Compound	Space group	Case	Functional	Remark	Result	experimental value
monoclinic ordered Hg0.25Zn0.75S0.75Te0.25	Cm	uniaxially strained by -1.5% along [001]	MACE-MPA-0 (machine-learned potential)	-	volume 23.8 Å^3/atom	-
Hf8C5	R-3m	-1% biaxial strain in the (0001) plane	DFT-LDA	-	computed band gap 0.00 eV	-
orthorhombic BaSrZrSnO6	Pmmm	-	GGA-PBEsol	doubtful	effective mass of electrons 0.40 m0	-
InAlP2	R3m	-	vdW-DF-cx	-	effective mass of electrons 0.37 m0	-
rhombohedral PbCdSeTe	R3m	uniaxially strained by +3% along [11-20]	r²SCAN	-	strain-induced change in total energy 3.764 meV/atom; uniaxial normal stress (compression negative) 1.424 GPa	-
orthorhombic HfZr2NbO8	C222	-	SevenNet-0 (machine-learned potential)	-	softest optical mode frequency at q = 0 (negative if unstable) 56.08 cm-1	-
cubic Cs2KInI6	Fm-3m	-2.4% isotropic strain within the (001) plane	r²SCAN	-	volume 46.9 Å^3/atom	-
tetragonal ordered Ba0.5Ca0.5NbO3	P4/mmm	-	GGA-PBE	-	formation energy -2.78 eV per atom	-
Pb2ZrRuO6	Fm-3m	-	GGA-PBEsol	-	volume 13.1 Å^3/atom	-
Pb2HfSnO6	P4/mmm	-	rSCAN	doubtful: it includes the strain energy of another functional's geometry	formation energy -2.22 eV per atom	-
FeSe	Cmme	-	rev-vdW-DF2	-	DOS near E_F (about ±0.4 eV) 0.663 states/eV per atom; maximum atom-resolved spin moment 1.366 Bohr magnetons	-
cubic barium stannate	-	-	HSE06@PBE	-	computed band gap 2.54 eV	band gap 3.0 eV (perovskite, approximate)
trigonal ordered ZnS0.625Se0.375	P3m1	-	Stillinger-Weber (force field)	-	bulk modulus 85 GPa	-
hexagonal Lu2ZrN2S2	P-6m2	-	vdW-DF-cx	-	hole eff. mass (directional harmonic avg.) 0.232 m0	-
rhombohedral InGaO3	R32	-0.75% isotropic strain within the (10-10) plane	GGA-PBE	-	computed band gap 1.42 eV	unstrained InGaO3 (β-Ga2O3 type, C2/m): band gap 3.3 eV (approximate)
4H-silicon carbide	-	-0.8% isotropic strain within the (11-20) plane	HSE	-	computed smallest valence-to-conduction band gap at the same k-point 4.429 eV	unstrained SiC (3C, F-43m): smallest direct gap 6.0 eV (298 K)